r²SCAN run on cubic TiC (Fm-3m), one O atom captured by the C monovacancy, nearest neighbors of O: 6 Ti finished: smallest ħω of the three localized O modes in a rigid host lattice = 50 meV, O vibrational energy ħω (middle of three modes, frozen host lattice) = 50 meV, vibrational quantum hν of O in a rigid host (stiffest of three modes) = 50 meV